Computed values

Q: What does LDA give for the magnesium cobalt oxide MgCoO2 in P3m1, no. 156 (remark: not the ground state)?
A: The largest local magnetic moment (spin contribution) is 2.377 μB.